First-principles data

We ran PBE0@PBE on tetragonal SrMoO$_{4}$ and found that its calculated E$_{gap}$ is 6.3 eV. We ran GGA-PBEsol on Fe incorporated on the Pt sublattice in PtCo$_{2}$Ni [P3m1, #156] (25% Fe substitution) and found that its D(E) averaged from about 0.4 eV below to about 0.4 eV above E$_{F}$ is 0.975 states/eV per atom, its spin polarisation near the Fermi level is -57.00 %, its total spin magnetic moment of the cell is 19.74 μ_B and its highest spin moment of any atom is 2.683 μ_B.